At the RPBE level, Ta on Co's site in fluorite-type CoSi2 (space group Fm-3m) (remark: not checked against measurements) shows a lowest principal value of the elastic dipole (positive if it expands the crystal) of 4.1 eV, a middle principal value of the elastic dipole (positive if it expands the crystal) of 19.5 eV and a highest principal value of the elastic dipole (positive if it expands the crystal) of 19.5 eV. At the RPBE//rev-vdW-DF2 level, the surface reaction SiClOH(a) → SiOH(a) + Cl(a) on the Si termination of hexagonal MoSi$_{2}$(10$\bar{1}$1) (remark: not checked against measurements) shows a reaction energy (each species adsorbed separately) of -0.26 eV. At the r2SCAN+rVV10 level, one NO molecule in P-doped silica glass (PSG, atomic P/Si = 1/8, Si$_{32}$P$_{4}$O$_{74}$ supercell) (transition-state structure in a ring of 9 Si, 1 P and 10 O atoms at the bottleneck of a single cell, with a closest contact of 2.37 Å (N–O), centered 2.25 Å from the nearest atom in the unperturbed amorphous network) (remark: the glass is a bond-switching model; the search can miss sites where the gas takes an electron or reacts) shows a harmonic wavenumber of the guest with the glass held still (highest mode) of 1900 cm-1, a harmonic wavenumber of the guest with the glass held still (2nd highest mode) of 310 cm-1, a harmonic wavenumber of the guest with the glass held still (3rd highest mode) of 260 cm-1, a harmonic wavenumber of the guest with the glass held still (4th highest mode) of 240 cm-1 and a harmonic wavenumber of the guest with the glass held still (5th highest mode) of 170 cm-1. According to HSE06 hybrid DFT, H_O in a-GaZnO (Ga:Zn = 5:1) (avg. over sites) (remark: a learned potential made the glass; not checked against measurements) has a lowest single-hop barrier (charge +1, from H on metal to a hydroxyl) of 1.25 eV and a lowest single-hop barrier (charge +1, H moves among the metals) of 1.54 eV. At the RPBE//r2SCAN+rVV10 level, the removal of one surface atom as NH3(g) on β-Si3N4(0001) with 6.0 F and 6.0 NH per nm², after adsorbing 2.7 HF per nm² (1.50 nm² cell) (remark: not checked against measurements; a rebuilt layer, which a real surface needn't reach; an upper bound) shows a removal energy (at the easiest site found, with any ligands taken from the surface) of 5.72 eV. At the detailed balance with unit sticking on optB88-vdW//rev-vdW-DF2 level, AlH(CH3)I adsorbed on Al-terminated γ-TiAl(110) (remark: the same calculation in rev-vdW-DF2 missed its lab check on binding energies; some starts fell apart, so it may be short-lived) shows a log10 of the desorption rate constant in s⁻¹ (200 °C) of -1.5, a log10 of the desorption rate constant in s⁻¹ (300 °C) of 1.8 and a log10 of the desorption rate constant in s⁻¹ (400 °C) of 4.1. At the HSE06 hybrid DFT level, a stack of orthorhombic HfO2(100) on amorphous SiO2 (interface number 1) (remark: one small model of the interface; this method missed its lab check) shows a valence band offset (VBM of orthorhombic HfO2 less that of amorphous SiO2) of 0.56 eV and a conduction band offset (CBM of amorphous SiO2 less that of orthorhombic HfO2) of 0.88 eV. At the transition-state theory on RPBE//r2SCAN+rVV10 level, the reaction SiH2Cl* → SiHCl* + H* (decomposition of an adsorbed fragment; the group's H moves to a surface Si atom that is two bonds from its site, and its Si atom bonds to a surface Si atom that is bonded to its site) at two neighbouring rebonded atoms at a step's foot (Si-SiH2Cl and Si-Cl) on otherwise clean, 2×1-reconstructed (001) face of silicon with rebonded steps of type SB (in-plane supercell area 4.73 nm²) (remark: r2SCAN+rVV10 missed its lab check on barriers; a bare dimer is flat rather than buckled in some state; its electronic state is in doubt; the steps were kept buckled, though a level form with spins is lower in some methods) shows a log10 of the rate constant of crossing the barrier in s⁻¹ (400 °C) of 8.8, a log10 of the rate constant of crossing the barrier in s⁻¹ (600 °C) of 9.8, a log10 of the rate constant of crossing the barrier in s⁻¹ (800 °C) of 10.4 and a log10 of the rate constant of crossing the barrier in s⁻¹ (1000 °C) of 10.8. At the DFT (PBEsol) level, ZrO$_{2}$ (polar orthorhombic Pca2₁) doped with Sr on 3.12% of the cation sublattice and charge-balanced by vacancies on 1.56% of O sites ((001) film, -2% biaxial strain, Zr$_{31}$SrO$_{63}$ SQS cell, homogeneous polarization switching with polar and spacer layers interchanged) (remark: not checked against measurements) shows a switching barrier of 48.4 meV per formula unit, an energy of the reversed state relative to the start, with the dopants left in place of 26.4 meV per formula unit and a spontaneous polarization (half the charge switched along c) of 55.4 μC/cm². According to r2SCAN meta-GGA, Re at a Σ17(530)[001] STGB of bcc Mo (Mo-site substitution, d = 3.0 Å from the GB plane, GB area per solute 0.87 nm²) (remark: this method missed its lab check) has a segregation energy from a substitutional site in bulk Mo (negative if bound) of -0.06 eV. According to DFT (PBEsol), an adsorbed silver cluster of 2 atoms on clean monoclinic HfO$_{2}$($\bar{1}$11) (minimum-energy configuration found, non-reacted with the surface) (remark: the same calculation in r2SCAN+rVV10 missed its lab check) has a binding energy per atom against isolated adatoms (positive if bound) of 0.95 eV, an energy to detach one atom as an isolated adatom of 1.89 eV, an energy per atom relative to the bulk metal of 1.38 eV and a binding energy per atom against free atoms (positive if bound) of 1.71 eV. According to ωB97M(2)//PBE0-D3(BJ), the gas-phase reaction AlH2(OMe) → AlH2 + OMe (remark: not checked against measurements) has a bond dissociation enthalpy at 298 K of 484.8 kJ/mol. According to r2SCAN meta-GGA, an O atom (bonded to 4 Zn; 2.98 Å from the defect) at an O vacancy holding one H (charge -1; as H on metal; the missing O was bonded to 1 In, 1 Ga and 2 Zn; nearest metals Zn at 1.6 Å, In at 1.6 Å, Zn at 2.1 Å, Zn at 2.4 Å and Ga at 2.9 Å) in In-Ga-Zn oxide (amorphous, 1:1:4 metal atomic ratio) (remark: not checked against measurements; a learned potential made the glass; it may ionize in a larger cell; metals trap two of the electrons, and in HSE06 such forms are almost never as stable as charge +1; without the cell's charged background, about 0.2 eV higher per unit of positive charge; with the core hole its sign may differ) has an initial-state O 1s binding-energy shift (relative to its element's mean in the defect-free film) of -0.38 eV and an initial-state O 1s binding-energy shift (relative to the same atom without the defect) of 0.09 eV. At the r2SCAN + Landauer transport level, the N interstitial at a (113) twin boundary in C54-phase TiSi$_{2}$ (2.79 solutes/nm², a < b < c setting) (remark: this method missed its lab check on pure metals' clean boundaries; may not be converged) shows a specific resistance added to the clean boundary's of 0.3 fΩ m², a specific resistance of 1.97 fΩ m², a mean electron reflection probability of 54.2 % and a Landauer conductance per area of 0.2749 ×10¹⁵ S/m². At the r2SCAN+rVV10 level, the band of the antisymmetric C-H stretch of CH3 bonded to Ru and Si (2 modes per cell) at the reacting site before the step Cl* + SiMe3* → SiMe3Cl (earlier: SiMe3Cl dissociates at its bond to Cl) on bare (0001)-oriented Ru (1.0 nm² per periodic cell) (remark: such values missed their lab check in r2SCAN+rVV10) shows a harmonic wavenumber (intensity-weighted mean) of 3104 cm-1, an anharmonic wavenumber (Morse estimate) of 2974 cm-1 and a harmonic wavenumber with D in place of H of 2300 cm-1. According to harmonic transition-state theory on optB88-vdW//rev-vdW-DF2, Rh(acac)(CO)$_{2}$* dissociation on Rh(111) (forming Rh(CO)$_{2}$* + acac*) (acac: acetylacetonate) (remark: the same calculation in rev-vdW-DF2 missed its lab check on barriers; the barrier may be too low, as DFT didn't follow the whole path; DFT didn't follow the whole path) has a log10 of the forward rate constant in s⁻¹ (200 °C) of 3.1, a log10 of the forward rate constant in s⁻¹ (300 °C) of 4.9, a log10 of the forward rate constant in s⁻¹ (400 °C) of 6.2, a log10 of the backward rate constant in s⁻¹ (300 °C, per site at unit coverages) of 8.4 and a log10 of the reaction probability per collision from the gas (300 °C) of 0.0.